DFT results

Compound & Space group & System & experiment & Theory & Result \\
\hline
Ag1 Co2 Cu1 Ti2 W2 & Pm & 2 + 2 superlattice & - & DFT (r2SCAN) & density of states within about 0.4 eV of the Fermi energy 0.740 states/eV per atom \\
C2 Cd1 Hg1 N4 & P-3m1 & 3 + 3 superlattice & - & PET-MAD-S 1.6 (machine-learned potential) & formation energy per atom 0.2 eV/atom \\
SnO & Pmn21 & - & SnO (P4/nmm): band gap 0.7 eV (indirect, optical absorption) & r²SCAN+rVV10 & theoretical band-gap energy 1.6 eV \\
Au1 Cu1 In2 Pd6 & C2 & 1 + 1 superlattice & - & MACE-MPA-0 (machine-learned potential) & cell volume per atom 16 A^3/atom \\
Al2 Cr1 Ga2 Ti4 W1 & P2/m & 2 + 2 superlattice & - & DFT (PBEsol) & formation energy per atom -0.2 eV/atom \\
Cu3 Mn1 Pd4 & P4/mmm & - & - & PET-OMat-S (machine-learned potential) & bulk elastic modulus 143 GPa \\
Pb2 S4 Se1 Sn4 Te1 & Cm & 2 + 2 superlattice & - & DFT (r2SCAN) & formation energy per atom -0.5 eV/atom \\
Ba2 Bi2 Cu1 Pt1 & P-6m2 & - & - & DFT (r2SCAN) & formation energy per atom -0.8 eV/atom \\